gaseous PdOF, name: fluorooxopalladium
functional: ωB97M-V//ωB97X-D3(BJ)
Pd 4d component of the MO emptied upon vertical ionization: 48 %
F 2p component of the MO emptied upon vertical ionization: 19 %
O 2p component of the MO emptied upon vertical ionization: 12 %
Pd 5s component of the MO emptied upon vertical ionization: 8 %
share of the vertical-ionization hole orbital not accounted for by the isolated atoms' occupied shells: 13 %
rms radius of the hole orbital for vertical ionization: 1.4 Å